Q: What does HSE give for a (010)-oriented surface of Sr2ZnNBi (#11) (film 8.4 angstroms in thickness)?
A: The computed band gap E_g is 1.1 eV.

Q: What does r²SCAN give for a neutral missing gold atom in BaPtAuAs2 (#129) (30 atoms per supercell)?
A: The N(E) within ~0.4 eV of E_F is 0.341 states/eV per atom.

Task: estimate the LDA result for Ga7NiSb8 (#42) (two dopants in close proximity).
Answer: computed HOMO-LUMO energy gap ΔE_HL 0.000 eV

Q: What does GGA-PBEsol give for CoAuAgSn2 (#156)?
A: The N(E) within ~0.4 eV of E_F is 0.454 states/eV per atom and the maximum site-projected spin moment is 0.000 Bohr magnetons.

Task: estimate the r²SCAN result for a (110) thin film of Zr5NO2 (~10 Å thick, indexed on the ordered crystal's axes, outermost O replaced by Se).
Answer: work function Φ 3.4 eV

Q: What does GGA-PBEsol give for Mg3LuSc2N3O3 (#12)?
A: The longitudinal sound speed in the polycrystalline material is 8.132 km/s, the transverse acoustic velocity v_T in polycrystalline form is 5.012 km/s and the θ_D from elastic constants is 742.7 K.

Task: estimate the MACE-MPA-0 (machine-learned potential) result for neutral antisite nickel on the platinum sublattice (4-fold site) in La2Pt3NiGa4 (#115) (30-atom supercell, referenced to the pure elements).
Answer: formation energy 1.0 eV

Q: What does r2SCAN+D3(BJ)+SOC give for a (11-20)-oriented surface of Hf2NbMoC4 (#160) (film 8.0 angstroms in thickness)?
A: The work function Φ is 3.7 eV.

Q: What does GGA-PBEsol give for Zn3Al3Ga2 (#166) (remark: doubtful: the cell and its end members may not have kept one structure)?
A: The Zn3Ga5–Zn3Al5 mixing energy (R-3m endmembers as reference) is 0.591 meV atom⁻¹.

Q: What does HSE give for a (101)-oriented surface of PdZnIn4 (#123) (film 11.1 angstroms in thickness)?
A: The N(E) within ~0.2 eV of E_F is 0.371 states/eV per atom.

Task: estimate the GGA-PBEsol result for neutral antisite gallium on the arsenic sublattice (site 1 of 6) in Ga6AlAs6Sb (#160) (42-atom supercell, referenced to the pure elements) (remark: doubtful).
Answer: formation energy 1.6 eV

Task: estimate the HSE result for a (010)-oriented surface of ordered InAs0.4Sb0.6 (#8) (film 4.5 angstroms in thickness) (remark: doubtful: it includes the strain energy of another functional's geometry).
Answer: E_surf 0.4 J/m^2

Task: estimate the GGA-PBEsol result for a neutral missing palladium atom in Y5PdCu4 (#123) (40-atom supercell, referenced to the pure elements).
Answer: formation energy 2.2 eV

Q: What does GGA-PBEsol give for the (110) surface of TiIr2In (P4/mmm) (8.4 Å film)?
A: The N(E) within ~0.2 eV of E_F is 0.643 states/eV per atom.

Task: estimate the GGA-PBEsol result for a barium atom occupying a lanthanum lattice site in La2YLuO6 (#14) (1 in every 8 substituted).
Answer: substitution energy 3.7 eV

Q: What does HSE give for Se substituting for O (site 1 of 5) in BaMgTe2O7 (Ama2) (1 in 28)?
A: The computed width of the largest electronic gap close to E_F is 3.218 eV and the computed HOMO-LUMO energy gap ΔE_HL is 3.218 eV.

Task: estimate the PET-OMat-S (machine-learned potential) result for a selenium atom occupying a chlorine lattice site in Rb2GeCl4Br2 (#139) (1 in every 16 substituted).
Answer: substitution energy 2.6 eV

Q: What does HISS give for a (11-20)-oriented surface of ordered Sn0.4Ge0.6Se0.2Te0.8 (#160) (film 8.7 angstroms in thickness)?
A: The valence band maximum below the vacuum level is 5.2 eV.

Task: estimate the r²SCAN result for AgAu4Sn (#12).
Answer: crystallographic density D_x 15.24 g/cm^3, average nearest-neighbor distance ⟨d_NN⟩ 2.933 Å, unit cell dimension a 5.084 Å, unit-cell parameter b 8.913 Å, c lattice constant 5.075 Å and interaxial angle β in the conventional cell 106.0 degrees

Q: What does SOGGA give for a (101)-oriented surface of NbGa (#141) (film 10.7 angstroms in thickness)?
A: The N(E) within ~0.2 eV of E_F is 0.574 states/eV per atom.

Task: estimate the MACE-MPA-0 (machine-learned potential) result for CsRb3OBr2 (#71).
Answer: volume per atom 40 Å³ per atom

Task: estimate the HSE result for Se substituting for S (site 1 of 3) in Rb2SiS3 (C2/m) (4.17% Se).
Answer: computed width of the largest electronic gap close to E_F 3.811 eV and computed HOMO-LUMO energy gap ΔE_HL 3.811 eV

Q: What does optB88-vdW give for a (100)-oriented surface of W6Ag (#12) (film 9.4 angstroms in thickness) (remark: doubtful: it includes the strain energy of another functional's geometry)?
A: The E_surf is 3.4 J/m^2.

Task: estimate the GGA-PBEsol result for Cu3Pd3Au6In4 (Fmmm) (remark: doubtful).
Answer: N(E) within ~0.4 eV of E_F 0.358 states/eV per atom